Calculated properties

crystal & space group & experiment & functional & result \\
\hline
trigonal RbKZn$_2$Sb$_2$ & P$\bar{3}$m1, trigonal & - & HSE06 & computed minimum direct band gap 1.34 eV; computed SOC-corrected band gap 1.12 eV; computed minimum vertical band gap in the presence of SOC 1.12 eV \\
orthorhombic RbLiThO$_3$ & Cmcm, orthorhombic & - & r²SCAN & number of electrons in occupied 2p states per O atom 4.9; occupied O 2p band center relative to the valence band maximum -1.43 eV \\
triclinic C$_{24}$H$_{34}$O$_2$S$_2$ & P$\bar{1}$, triclinic & - & r2SCAN+rVV10 shifted to the HSE06 gap & n(589 nm) at 47° from the a axis 1.59; 589 nm refractive index for polarization 40° off the c-axis 1.82; principal refractive index at 589 nm (33° from b) 1.94 \\
K6O3Cl & P21/m & - & r2SCAN+rVV10 & average K Bader charge 0.79 e; average O Bader charge -1.30 e; average Cl Bader charge -0.85 e \\
orthorhombic Ag$_2$GeO$_3$ (silver metagermanate) & Cmc2$_1$, orthorhombic & Ag2GeO3 (phase not stated): band gap 1.8 eV & HSE06 & computed minimum direct band gap 1.57 eV; computed SOC-corrected band gap 1.18 eV \\
orthorhombic EuSO$_4$ (europous sulfate) & Pnma, orthorhombic & - & r2SCAN shifted to the HSE06 gap & direct absorption onset at α = 1 μm⁻¹ 4.69 eV; computed absorption threshold measured from the band-gap energy 0.49 eV; direct absorption onset at α = 10 μm⁻¹ 5.23 eV; direct optical absorption coefficient α at λ = 589 nm 0.00 per μm; theoretical maximum power conversion efficiency of a 0.5 μm thick solar cell from direct absorption 0.0 % \\
rhombohedral Sc$_3$Zr$_4$TaN$_8$ & R$\bar{3}$m, rhombohedral & - & r²SCAN & ΔE$_f$ -2.0 eV/atom \\
monoclinic SrCoPuO$_5$ & C2/c, monoclinic & - & r2SCAN+U & saturation magnetisation μ_0M_s 0.48 T \\
tetragonal La$_5$CuGa$_4$ & P4/mmm, tetragonal & - & r²SCAN & lanthanum 5d density of states at the Fermi energy per eV per lanthanum atom 0.89; lanthanum 4f density of states at the Fermi energy per eV per lanthanum atom 0.10; copper 3d density of states at the Fermi energy per eV per copper atom 0.18; gallium 4s density of states at the Fermi energy per eV per gallium atom 0.036; gallium 4p density of states at the Fermi energy per eV per gallium atom 0.49 \\
hexagonal ScNi$_2$Ge & P6$_3$/mmc, hexagonal & - & r²SCAN & reflectance trough wavelength 390 nm; reflectivity at the dip wavelength 39 % \\
orthorhombic NiZn$_2$ & Cmcm, orthorhombic & - & r²SCAN & absorption cross section per unit volume of a small sphere in water from 400 to 700 nm 17 μm²/μm³; absorption cross section per unit volume of a small sphere in water from 700 to 1350 nm 5.2 μm²/μm³ \\
KTlCu2Cl6 & R-3 & - & r2SCAN+rVV10 & conduction-band density-of-states effective mass 0.45 m₀; effective density of states in the conduction band at room temperature 7.5e+18 cm^-3; energy difference between the first and second conduction bands 3.85 eV; m$_h$* 5.9 m₀; hole DOS effective mass 12 m₀; effective density of states in the valence band at room temperature 1.1e+21 cm^-3 \\